Co2TiSnO6 in R3 | PBE (remark: doubtful: it includes the strain energy of another functional's geometry) | alloy formation enthalpy from the R$\bar{3}$ parent compounds CoTiO$_3$ and CoSnO$_3$: 27.66 meV/atom